Simulation summary

formula; space group; case; theory; remark; result
GeSb₂Te₄; R3m; under +2.25% shear between [11̄00] and [0001]; r2SCAN+rVV10; -; "energy difference ΔE with respect to the unstrained lattice 0.726 meV atom⁻¹; shear stress 0.346 GPa"
Al₂Pd; Fm3̄m; -; MEAM (force field); -; volume per atom 15.7 Å^3/atom
P₂SSe₂; C2/m; -; GW (G₀W₀@r2SCAN); -; theoretical electronic band gap 0.74 eV
C₄CuGaN₂P₂; Cmm2; -; GAM; -; "direction-averaged optical dielectric constant 3.072; orientationally averaged refractive index in the long-wavelength limit 1.753"
MgAgCl3; P-31m; -; optB88-vdW; doubtful: it includes the strain energy of another functional's geometry; enthalpy of formation -1.51 eV atom⁻¹
F₄La₂S₂Sr; I4/mmm; -1% biaxial strain parallel to (001); HSE06; -; volume per atom 17.9 Å^3/atom
BeSe₂Zn; P3m1; -; PET-MAD-S 1.6 (machine-learned potential); -; volume per atom 20.0 Å^3/atom
GeInTe₂; R3̄m; -1.5% biaxial strain parallel to (0001); HSE06; -; theoretical electronic band gap 0.00 eV
In₅Sn; C2; -; AM05; doubtful: it includes the strain energy of another functional's geometry; enthalpy of formation 0.01 eV atom⁻¹
LaO₆SrTi₂; I4̄2m; -; MACE-MPA-0 (machine-learned potential); without LO-TO splitting; highest Γ-point phonon frequency 636 1/cm
Al₂GaInP₂Sb₂; P2; +1.2% biaxial strain parallel to (001); r2SCAN; -; volume per atom 26.2 Å^3/atom
ZrTiAg2Si4; P4mm; -; PBEsol; -; "minimum optical phonon frequency ω_min at the Γ point (imaginary modes negative) 62.36 1/cm; phonon-limited basal-plane resistivity at 300 K 33.57 μΩ·cm; c-axis ρ_e-ph at 300 K 42.95 μΩ·cm; electron-phonon coupling constant λ 0.383; electron mean free path at 300 K 5.570 nm"
AuCs₃I₂; I4/mmm; -; WC; -; average electron effective mass 0.58 mₑ
Zn5S4Te; P3m1; -2% uniaxial strain along [1-100]; PET-OMAD-S (machine-learned potential); -; "energy difference ΔE with respect to the unstrained lattice 2.203 meV atom⁻¹; σ (uniaxial, tension positive) -1.681 GPa"
La2AgGa3; P3m1; -; HISS+SOC; -; theoretical electronic band gap 0.00 eV
Cu₂O₂PbSe₂Sr; P3m1; -; LDA; -; enthalpy of formation -1.08 eV atom⁻¹
PdRuZr₂; Fm3̄m; -; r2SCAN; -; theoretical electronic band gap 0.00 eV
AuZn; P6̄m2; -; PBEsol; doubtful; Fermi velocity averaged over the Fermi surface 9.806 10⁵ m/s
BrSb₂ScSe₄; C2/m; -; r2SCAN; doubtful; average electron effective mass 0.34 mₑ
O₉Pb₃SnTi₂; P4mm; -; HSE06; doubtful: two programs disagree under PBEsol; theoretical lowest direct bandgap 3.532 eV
Ge₄HfNi₂Ti; P4mm; -; LDA; -; theoretical electronic band gap 0.00 eV
CdMgTe₆Zn₄; P3m1; -; PBEsol; -; Debye temperature from elastic constants 200.9 K
C₃Mo₂Si₃W₄; P3m1; -; PET-MAD-S 1.6 (machine-learned potential); -; compression modulus 254 GPa
CuMgSe₂; Cm; -; vdW-DF3-opt1; doubtful: it includes the strain energy of another functional's geometry; enthalpy of formation -0.60 eV atom⁻¹